- Bi5Sn2Sr4 in P2/m, #10: r²SCAN+rVV10 bulk modulus 39 GPa
- CuSiY2 in Amm2, #38: DFT (r2SCAN) bulk modulus 78 GPa
- CrO4W in Cmmm, #65: r²SCAN+U bulk modulus 245 GPa
- TbPtSb in F-43m: DFT (r2SCAN) bulk modulus 109 GPa
- Co3SnGe2 in P6/mmm: DFT (r2SCAN) bulk modulus 168 GPa
- CoFePd2 in P4/mmm, #123: DFT (r2SCAN) bulk modulus 181 GPa
- NbO6SbSr in P-31c, #163: DFT (r2SCAN) bulk modulus 99 GPa
- C2MgO6V in R-3, #148: r²SCAN+U bulk modulus 121 GPa